Computed values

a-InGaZnO₄ at a low density of 4.75 g/cm³, O atom (bonded to 2 Ga and 1 Zn; 3.84 Å from the defect) at interstitial H (charge +1; as a hydroxyl; nearest metals Zn at 2.4 Å, Ga at 2.5 Å, Ga at 2.6 Å, In at 2.8 Å and In at 3.0 Å) by LAK on r2SCAN geometries (remark: such values missed their lab check; a learned potential made the glass; includes a lasting rearrangement of the glass) => ¹⁷O quadrupolar coupling constant C_Q 4.43 MHz
a-In–Ga–Zn–O with cation ratio In:Ga:Zn = 1:1:4, O atom (bonded to 1 In, 1 Ga and 2 Zn; 2.99 Å from the defect) at an O vacancy holding two H (charge 0; as two H on metals; the missing O was bonded to 1 Ga and 2 Zn; nearest metals Zn at 1.8 Å, Zn at 1.9 Å, Ga at 2.4 Å, Zn at 3.3 Å and Ga at 3.3 Å) by HSE06 on r2SCAN geometries (remark: such values missed their lab check; a learned potential made the glass) => ¹⁷O quadrupolar coupling constant C_Q -2.59 MHz
a-In–Ga–Zn–O with cation ratio In:Ga:Zn = 1:1:2, O atom (bonded to 1 In and 3 Zn; 2.85 Å from the defect) at an O vacancy holding one H (charge +1; as H on metal; the missing O was bonded to 2 Ga and 1 Zn; nearest metals Ga at 1.7 Å, Ga at 1.9 Å, Zn at 2.0 Å, In at 3.2 Å and Zn at 3.4 Å) by LAK on r2SCAN geometries (remark: such values missed their lab check; a learned potential made the glass; the sign means little, as η is near 1) => ¹⁷O quadrupolar coupling constant C_Q -1.87 MHz
amorphous In-Ga-Zn oxide (In:Ga:Zn = 3:2:1), O atom (bonded to 3 In; 3.48 Å from the defect) at interstitial H (charge -1; as a hydroxyl; nearest metals Zn at 2.3 Å, In at 2.5 Å, Ga at 2.6 Å, In at 2.8 Å and In at 3.4 Å) by r2SCAN (remark: such values missed their lab check; a learned potential made the glass; it may ionize in a larger cell; metals trap two of the electrons, and in HSE06 such forms are almost never as stable as charge +1) => ¹⁷O quadrupolar coupling constant C_Q 4.99 MHz, EFG tensor asymmetry 0.36
a-In–Ga–Zn–O with cation ratio In:Ga:Zn = 5:1:3, O atom (bonded to 3 In and 1 Zn; 3.59 Å from the defect) at an O vacancy (charge +2; the missing O was bonded to 3 In and 1 Zn; nearest metals In at 2.3 Å, In at 2.3 Å, Zn at 2.6 Å, In at 2.6 Å and In at 3.7 Å) by HSE06 on r2SCAN geometries (remark: such values missed their lab check; a learned potential made the glass) => ¹⁷O quadrupolar coupling constant C_Q -2.77 MHz
a-In–Ga–Zn–O with cation ratio In:Ga:Zn = 4:2:3, O atom (neighbours Ga at 1.86 Å (which has 4 O), Zn at 1.92 Å (4 O), Zn at 2.05 Å (5 O); 2.64 Å from the defect) at an O vacancy holding one H (charge -1; as H on metal; the missing O was bonded to 1 In, 1 Ga and 1 Zn; nearest metals Zn at 1.8 Å, In at 1.8 Å, In at 2.8 Å, In at 2.9 Å and Ga at 3.1 Å) by HSE06 on r2SCAN geometries (remark: such values missed their lab check; a learned potential made the glass; metals trap two of the electrons, and in HSE06 such forms are almost never as stable as charge +1; the sign means little, as η is near 1) => ¹⁷O quadrupolar coupling constant C_Q 5.50 MHz, EFG tensor asymmetry 0.91
a-In–Ga–Zn–O with cation ratio In:Ga:Zn = 3:1:1, O atom (bonded to 2 In and 2 Zn at 2.01 to 2.25 Å), quenched, defect-free, sample ID 4 by HSE06 on r2SCAN geometries (remark: such values missed their lab check; a learned potential made the glass) => ¹⁷O quadrupolar coupling constant C_Q 4.14 MHz
a-In–Ga–Zn–O with cation ratio In:Ga:Zn = 3:1:2, O atom (bonded to 1 In and 2 Ga at 1.84 to 2.12 Å), quenched, defect-free, sample ID 6 by r2SCAN (remark: such values missed their lab check; a learned potential made the glass) => ¹⁷O quadrupolar coupling constant C_Q 5.17 MHz, EFG tensor asymmetry 0.36
a-In–Ga–Zn–O with cation ratio In:Ga:Zn = 5:1:6, O atom (bonded to 1 In, 1 Ga and 1 Zn; 2.94 Å from the defect) at interstitial H (charge -1; as H on metal; nearest metals Zn at 1.6 Å, In at 2.0 Å, Zn at 3.0 Å, Ga at 3.1 Å and Zn at 3.2 Å) by HSE06 on r2SCAN geometries (remark: such values missed their lab check; a learned potential made the glass; usually not the lowest form at this charge) => ¹⁷O quadrupolar coupling constant C_Q 5.05 MHz
a-In-Ga-O (cation ratio In:Ga = 1:2), O atom (bonded to 1 In and 2 Ga; to 3 Ga without the defect; 3.57 Å from the defect) at interstitial H (charge -1; as a hydroxyl; nearest metals Ga at 2.5 Å, In at 2.6 Å, Ga at 2.7 Å, In at 2.7 Å and In at 3.5 Å) by r2SCAN (remark: such values missed their lab check; a learned potential made the glass; metals trap two of the electrons, and in HSE06 such forms are almost never as stable as charge +1; includes a lasting rearrangement of the glass) => ¹⁷O quadrupolar coupling constant C_Q 5.10 MHz, EFG tensor asymmetry 0.40
amorphous In-Ga oxide (In:Ga = 1:1), O atom (bonded to 3 In and 1 Ga at 2.08 to 2.16 Å), defect-free, quenched sample 2 by LAK on r2SCAN geometries (remark: such values missed their lab check; a learned potential made the glass) => ¹⁷O quadrupolar coupling constant C_Q 2.26 MHz
amorphous In-Ga-Zn oxide (In:Ga:Zn = 2:2:1), O atom (bonded to 1 In, 1 Ga and 1 Zn; 3.42 Å from the defect) at interstitial H (charge +1; as a hydroxyl; nearest metals Zn at 2.5 Å, Zn at 2.7 Å, Ga at 2.8 Å, In at 2.8 Å and In at 2.9 Å) by r2SCAN (remark: such values missed their lab check; a learned potential made the glass) => ¹⁷O quadrupolar coupling constant C_Q 4.51 MHz, EFG tensor asymmetry 0.60
a-In–Ga–Zn–O with cation ratio In:Ga:Zn = 2:1:2, O atom (bonded to 3 In and 1 Zn; 3.23 Å from the defect) at interstitial H (charge -1; as a hydroxyl; nearest metals In at 2.6 Å, In at 2.6 Å, Zn at 2.7 Å, Zn at 2.8 Å and Zn at 3.0 Å) by LAK on r2SCAN geometries (remark: such values missed their lab check; a learned potential made the glass; it may ionize in a larger cell; metals trap two of the electrons, and in HSE06 such forms are almost never as stable as charge +1; includes a lasting rearrangement of the glass) => ¹⁷O quadrupolar coupling constant C_Q 3.29 MHz
a-In-Zn-O (cation ratio In:Zn = 2:1), O atom (bonded to 2 In and 1 Zn; to 3 In and 1 Zn without the defect; 3.19 Å from the defect) at an O vacancy (charge 0; the missing O was bonded to 3 In and 1 Zn; nearest metals In at 1.7 Å, Zn at 1.8 Å, In at 2.2 Å, In at 3.0 Å and In at 3.3 Å) by LAK on r2SCAN geometries (remark: such values missed their lab check; a learned potential made the glass; it may ionize in a larger cell) => ¹⁷O quadrupolar coupling constant C_Q -1.40 MHz
a-In–Ga–Zn–O with cation ratio In:Ga:Zn = 2:1:1, O atom (bonded to 1 In and 2 Ga; 2.91 Å from the defect) at interstitial H (charge -1; as H on metal; nearest metals In at 1.9 Å, In at 2.0 Å, Ga at 3.2 Å, Ga at 3.3 Å and In at 3.3 Å) by HSE06 on r2SCAN geometries (remark: such values missed their lab check; a learned potential made the glass; usually not the lowest form at this charge) => ¹⁷O quadrupolar coupling constant C_Q 5.62 MHz